DFT-PBEsol gives a (100) slab of tetragonal Ga2Zr3 (#127) (7.3 Å film) a work function of 3.78 eV.
DFT (LDA) predicts that a (100) slab of monoclinic ordered TiSi0.5Ge0.5 (#12) (8.7 Å film) has a work function of 3.99 eV.
DFT-PBE gives the (10-11) surface of Pd2Cu3 (R-3m) (7.0 Å film) a work function of 4.77 eV.
DFT-PBEsol predicts that a (100) slab of orthorhombic NiPdGe2 (#31) (7.0 Å film) has a work function of 4.62 eV.
RPBE gives a (001) slab of rocksalt scandium monoantimonide (#225) (11.8 Å film) a work function of 4.17 eV.
DFT-PBEsol predicts that a (11-20) surface slab of ordered InP0.5Sb0.5 (about 8 Å thick (on the ordered crystal's own axes), with As for the outermost P) has a work function of 4.06 eV.
DFT (LDA) gives a (100) slab of orthorhombic TaVO4 (#65) (13.2 Å film) a work function of 4.70 eV.
DFT-PBEsol gives a (010) slab of orthorhombic MoTi (#65) (4.6 Å film) a work function of 4.71 eV.
DFT-PBEsol gives a (11-20) film of TaSiC2 (about 10 Å thick (on the ordered crystal's own axes), with Hf for the outermost Ta) a work function of 3.16 eV.
DFT-r2SCAN gives a (110) slab of tetragonal Si2CGe (#122) (7.0 Å film) a work function of 4.72 eV.
DFT-PBE predicts that a (11-20) slab of trigonal NiCrTe2 (#164) (8.0 Å film) has a work function of 4.58 eV.
DFT-PBEsol gives a (110) slab of cubic Al2RhLi (#225) (6.4 Å film) a work function of 4.25 eV.